Task: estimate the DFT (PBE) result for neutral Si on the Ti site in C54 TiSi2 (simulation box of 36 atoms).
Answer: DOS within ~0.4 eV of E_F 0.406 states/eV per atom

Q: What does r2SCAN meta-GGA give for a Mg-for-Cu substitution in tetragonal CuSnO2 (P4mm) (1/8 substitution) (remark: doubtful)?
A: The DOS within ~0.4 eV of E_F is 0.318 states/eV per atom.

Task: estimate the MS2 result for a neutral Ta-on-Nb antisite in Ta3Nb (Fm-3m) (32-atom cell).
Answer: DOS within ~0.4 eV of E_F 1.278 states/eV per atom

Task: estimate the DFT (PBEsol) result for a B-for-N substitution (next to 3 Mo and 3 W) in hexagonal Mo3WN4 (P-6m2) (1/16 substitution).
Answer: DOS within ~0.4 eV of E_F 0.382 states/eV per atom

Q: What does AM05 give for Fe substituting for Rh in Rh (Fm-3m) (12.5% Fe)?
A: The DOS within ~0.4 eV of E_F is 1.282 states/eV per atom, the spin polarization around the Fermi energy is 11.15 %, the net spin magnetisation per cell is 3.712 Bohr magnetons and the largest atomic spin magnetic moment is 2.960 Bohr magnetons.

Task: estimate the DFT (PBEsol) result for a neutral O self-interstitial in tetragonal TaTiBa2O6 (P4/mmm) (simulation box of 30 atoms) (remark: doubtful: the average over energy may be far from the value at the Fermi level itself, and can even change the other way).
Answer: DOS within ~0.4 eV of E_F 0.128 states/eV per atom

Task: estimate the r2SCAN meta-GGA result for a neutral C-site vacancy in hexagonal Y2Ca2CAs2 (P-6m2) (simulation box of 28 atoms).
Answer: DOS within ~0.4 eV of E_F 0.268 states/eV per atom

Q: What does PBE+D3(BJ) give for a neutral Se-on-Au antisite (4-fold site) in beta-AuSe (C2/m) (36-atom cell)?
A: The DOS within ~0.4 eV of E_F is 0.227 states/eV per atom.

Q: What does DFT (PBE) give for neutral Nb on the Ta site in hexagonal Nb2TaN3 (P-6m2) (simulation box of 24 atoms)?
A: The DOS within ~0.4 eV of E_F is 0.110 states/eV per atom.

Q: What does WC give for zinc-blende SnGe?
A: The DOS within ~0.4 eV of E_F is 0.087 states/eV per atom.

Task: estimate the DFT-LDA result for Mg substituting for Si (site 1 of 5) in Si5C (C2/m) (1 in 20).
Answer: DOS within ~0.4 eV of E_F 0.163 states/eV per atom

Q: What does DFT (PBE) give for a Sn-for-Al substitution (site 2 of 3) in orthorhombic Al6NbTi (Cmmm) (2.78% Sn substitution)?
A: The DOS within ~0.4 eV of E_F is 0.316 states/eV per atom.

Q: What does r2SCAN meta-GGA give for trigonal Pt2Si (P31m)?
A: The DOS within ~0.4 eV of E_F is 0.177 states/eV per atom.

Task: estimate the optB88-vdW result for a Ni-for-Pd substitution in cubic Al2PdLi (Fm-3m) (25% Ni substitution) (remark: doubtful).
Answer: DOS within ~0.4 eV of E_F 0.220 states/eV per atom

Q: What does DFT (PBEsol) give for a neutral Ag self-interstitial in hexagonal AgMo2KC2 (P-6m2) (simulation box of 24 atoms) (remark: doubtful: the average over energy may be far from the value at the Fermi level itself, and can even change the other way)?
A: The DOS within ~0.4 eV of E_F is 0.518 states/eV per atom.

Q: What does optB86b-vdW give for a C-for-N substitution (site 3 of 5) in orthorhombic Nb4TaN5 (Amm2) (20% C substitution)?
A: The DOS within ~0.4 eV of E_F is 0.350 states/eV per atom.

Task: estimate the DFT (PBE) result for Ir3Te5Se (Cm).
Answer: DOS within ~0.4 eV of E_F 0.251 states/eV per atom and enthalpy of mixing ΔH_mix from the C2/m end members IrTe2 and IrSe2 -2.518 meV/atom

Q: What does DFT (PBE) give for a Ga-for-Ge substitution (next to 4 Ge) in rhombohedral SnGe2Si2 (R3m) (25% Ga substitution)?
A: The DOS within ~0.4 eV of E_F is 0.200 states/eV per atom.

Task: estimate the WC result for trigonal Mo2Nb2TiN5 (P3m1).
Answer: DOS within ~0.4 eV of E_F 0.393 states/eV per atom

Task: estimate the PW91 result for hexagonal Al2LaBaSi2 (P6/mmm).
Answer: DOS within ~0.4 eV of E_F 0.527 states/eV per atom

Q: What does DFT (PBE) give for a C-for-N substitution (next to 6 Hf) in rhombohedral Ti3Hf2N5 (R-3m) (6.67% C substitution)?
A: The DOS within ~0.4 eV of E_F is 0.385 states/eV per atom.

Q: What does DFT (PBE) give for a Si-for-Ge substitution in trigonal Al2YGe2 (P-3m1) (1/12 substitution)?
A: The DOS within ~0.4 eV of E_F is 0.314 states/eV per atom.

Q: What does DFT (PBEsol) give for monoclinic NbTi4Zr3N8 (Pm)?
A: The DOS within ~0.4 eV of E_F is 0.397 states/eV per atom.

Task: estimate the r2SCAN meta-GGA result for a neutral O-site vacancy (next to 2 Ta and 1 W) in tetragonal TaWO4 (P-421m) (simulation box of 24 atoms).
Answer: DOS within ~0.4 eV of E_F 0.361 states/eV per atom

Q: What does DFT (PBEsol) give for cubic Ru3Ta (Pm-3m)?
A: The DOS within ~0.4 eV of E_F is 1.086 states/eV per atom.

Task: estimate the PBE+D3 result for rhombohedral BeGePAs (R3m).
Answer: DOS within ~0.4 eV of E_F 0.093 states/eV per atom

Q: What does r2SCAN meta-GGA give for an Au-for-Rh substitution in tetragonal Al2RhRu (P4/mmm) (25% Au substitution)?
A: The DOS within ~0.4 eV of E_F is 0.196 states/eV per atom.

Q: What does BLYP give for a neutral Ni-site vacancy (site 2 of 3) in monoclinic Ni3PtCo2Si6 (Pm) (simulation box of 24 atoms)?
A: The DOS within ~0.4 eV of E_F is 0.312 states/eV per atom.

Q: What does r2SCAN meta-GGA give for monoclinic MoTiTe4 (C2/m)?
A: The DOS within ~0.4 eV of E_F is 0.628 states/eV per atom.

Task: estimate the DFT (PBEsol) result for a neutral Sb vacancy in GeSb2Te4 (R-3m) (28-atom cell).
Answer: DOS within ~0.4 eV of E_F 0.488 states/eV per atom

Q: What does DFT (PBEsol) give for neutral Ti on the Si site in trigonal Co3Ti3GeSi2 (P31m) (simulation box of 27 atoms)?
A: The DOS within ~0.4 eV of E_F is 0.706 states/eV per atom.

Q: What does DFT (PBEsol) give for the neutral vacancy in fcc Ti (simulation box of 27 atoms)?
A: The DOS within ~0.4 eV of E_F is 1.578 states/eV per atom.